Calculations on Hf₄Cr₃Ag₂Si₃O₂₄ [P1] with r²SCAN yield an energy above competing phases of 63 meV/atom.